Simulation summary

Crystal  Method  Remark  dTS(Sc-Cl), breaking bond [angstrom]  net Bader charge of the adsorbate at the transition state [e]  ZPE(TS) − ZPE(reactant state) [eV]
reaction ScCpCl* → Sc(Cp)* + Cl* on Al/Sc-terminated Al3Sc(111)  rev-vdW-DF2  the saddle has no imaginary mode on a rigid slab  4.56  -0.05  -0.02